Measurements on Mg2SiO4 (Fd-3m) find a formation enthalpy of -2133.2 kJ/mol (γ (spinel), 298 K, assessed from calorimetry and phase equilibria). When γ-Mg<sub>2</sub>SiO<sub>4</sub> is calculated with DFT-PBEsol, the ΔE<sub>f</sub> is -2.9 eV/atom.
We ran DFT-PBEsol on aluminum yttrium oxide (AlYO<sub>3</sub>) (space group P3m1) (+2% biaxial strain in the (0001) plane) and found that its strain energy is 8.159 meV/atom and its average in-plane normal stress (+ tensile, − compressive) is 5.390 GPa.
We ran DFT-r2SCAN on TiTeO<sub>4</sub> (space group Cmmm) and found that its computed bandgap is 0.9 eV.
When barium copper telluride (Ba<sub>2</sub>CuTe<sub>3</sub>) (space group P-6) (at 2 GPa) is calculated with DFT-PBE, the atomic volume is 44 Å^3/atom.